1. B2 CoFe (Pm-3m), Au substituting for Co, 1 in 16: PBEsol+DMFT largest local d moment surviving at long times in the paramagnet 2.346 μB, instantaneous d-shell moment (maximum over sites) 2.637 μB
2. Nb2WMo4 (Fmm2): TM near-Fermi-level density of states (DOS, window half-width ≈ 0.4 eV) 0.580 states/eV per atom
3. tetragonal Hf8Al (#139): r2SCAN meta-GGA lattice parameter along the a axis 9.441 Å, unit cell dimension c 4.323 Å, volumetric mass density 12.54 g/cm^3, average nearest-neighbor distance ⟨d_NN⟩ 3.090 Å, minimum interatomic distance 3.086 Å
4. tetragonal Sc2RuCo (#123), (110) face, 11.1 Å thin film: r²SCAN-L (remark: doubtful: it includes the strain energy of another functional's geometry) surface energy 1.92 J m⁻²
5. cubic Rh2NiSn (#225), (110) face, 8.6 Å thin film: HSE06 hybrid DFT magnetic moment per atom 0.49 Bohr magnetons per atom
6. V4AgTe8 (I-4m2), neutral Te vacancy (4-fold site), 26-atom cell: HSE06 hybrid DFT near-Fermi-level density of states (DOS, window half-width ≈ 0.4 eV) 0.230 states/eV per atom, spin polarization P close to the Fermi level -1.08 %, total spin moment per cell 13.99 μB, largest single-site spin moment (m_max) 2.113 μB
7. In4P3As (Pm): r2SCAN meta-GGA lattice parameter along the a axis 7.279 Å, unit-cell parameter b 4.205 Å, unit cell dimension c 13.80 Å
8. monoclinic ordered Cd0.8Hg0.2S0.8Te0.2 (#8): Stillinger-Weber (force field) (remark: without LO-TO splitting) maximum zone-center phonon frequency (no LO-TO splitting) 372 cm^-1
9. cubic ZrMnRh2 (#225), neutral antisite Rh on the Zr sublattice (Rh_Zr), supercell size: 32 atoms: r²SCAN+rVV10 near-Fermi-level density of states (DOS, window half-width ≈ 0.4 eV) 0.379 states/eV per atom, spin polarization P close to the Fermi level -4.24 %, total spin moment per cell 40.89 μB, largest single-site spin moment (m_max) 4.178 μB
10. NaCrSe2 (P-3m1), neutral Se vacancy, 36-atom cell: HSE06 hybrid DFT (remark: doubtful) computed largest E_g near the Fermi energy 0.518 eV, computed HOMO-LUMO gap 0.518 eV
11. orthorhombic ordered Hf0.5Zr1.5MoGe2 (#38): r2SCAN meta-GGA volume per atom 17.7 Å³/atom
12. Ta5Cr (Cmmm): r²SCAN+rVV10 near-Fermi-level density of states (DOS, window half-width ≈ 0.4 eV) 1.101 states/eV per atom
13. rhombohedral Cu3NiTe3Se (#160): AM05 near-Fermi-level density of states (DOS, window half-width ≈ 0.4 eV) 0.728 states/eV per atom, alloy formation enthalpy from the P-43m parent compounds Cu3NiTe4 and Cu3NiSe4 -7.084 meV/atom
14. tetragonal MoPt (#123), (101) face, 9.0 Å thin film: r2SCAN meta-GGA computed band gap 0.00 eV
15. tetragonal Ti2CuH2 (#139), Au on the Cu site (Au_Cu), sublattice concentration 1/5: r²SCAN+rVV10 near-Fermi-level density of states (DOS, window half-width ≈ 0.4 eV) 0.716 states/eV per atom
16. rocksalt ScSe, Bi on the Sc site (Bi_Sc), sublattice concentration 1/16: r2SCAN meta-GGA near-Fermi-level density of states (DOS, window half-width ≈ 0.4 eV) 0.655 states/eV per atom
17. Mo4ReS5Se5 (P1), Cl substituting for Se (site 4 of 5), 1 in 10: HISS (remark: doubtful: the cells may differ in a second way, such as a distortion that only some of them made, so their differences needn't come from the stated change) total spin moment per cell 1 μB, largest single-site spin moment (m_max) 0.859 μB
18. tetragonal ScPt2Zn (#119): SCAN+rVV10 near-Fermi-level density of states (DOS, window half-width ≈ 0.2 eV) 0.313 states/eV per atom, ⟨v_F⟩ 6.285 10⁵ m/s
19. hexagonal MgYAu2 (#194), (10-10) face, 4.0 Å thin film: DFT (PBEsol) surface energy 1.47 J m⁻²
20. MgZn2-type CeOs2: PET-OMat-S (machine-learned potential) formation energy -0.24 eV per atom
21. tetragonal Sr3TiO5 (#140), Zr on the Ti site (Zr_Ti), sublattice concentration 1/4: WC computed largest E_g near the Fermi energy 3.017 eV, computed HOMO-LUMO gap 3.017 eV
22. monoclinic AuCNS (#15): HSE06 hybrid DFT computed band gap 3.86 eV
23. tetragonal NbPd2Al3 (#123), Hf on the Nb site (Hf_Nb), sublattice concentration 1/4: MS-B86bl near-Fermi-level density of states (DOS, window half-width ≈ 0.4 eV) 0.366 states/eV per atom
24. monoclinic Sc6GeSe2S3 (#12), Lu on the Sc site (Lu_Sc) (site 2 of 2), sublattice concentration 1/18: rev-vdW-DF2 near-Fermi-level density of states (DOS, window half-width ≈ 0.4 eV) 0.461 states/eV per atom
25. tetragonal Pd2CuSn (#123), Ga on the Sn site (Ga_Sn), sublattice concentration 1/8: HSE06 hybrid DFT substitution energy E_sub -0.26 eV
26. hexagonal Sr2NiCu (#194): vdW-DF3-opt2 near-Fermi-level density of states (DOS, window half-width ≈ 0.2 eV) 0.775 states/eV per atom
27. monoclinic GeBiTe3 (#12): HSE06 hybrid DFT computed band gap 0.00 eV
28. LN-type ZnTiO3, Pt on the Zn site (Pt_Zn), sublattice concentration 1/8: vdW-DF-cx computed largest E_g near the Fermi energy 1.226 eV, computed HOMO-LUMO gap 1.226 eV [lab value: undoped ZnTiO3 (R-3): band gap 3.1 eV]
29. FeAl (Imma), (110) surface, 9.6 Å film: DFT (PBEsol) work function Φ 4.36 eV
30. rhombohedral Ba2Mg3Al (#166), Pb on the Al site (Pb_Al), sublattice concentration 1/4: HSE06 hybrid DFT (remark: doubtful: it includes the strain energy of another functional's geometry) substitution energy E_sub -1.08 eV
31. monoclinic Cu2CdSiSSe3 (#8), (010) face, 8.0 Å thin film: N12-SX computed minimum direct band gap 2.244 eV
32. triclinic ReTe2 (#2), 2D sheet, 1L nanosheet: SevenNet-0+D3(BJ) (machine-learned potential) cleaving energy 0.60 J m⁻²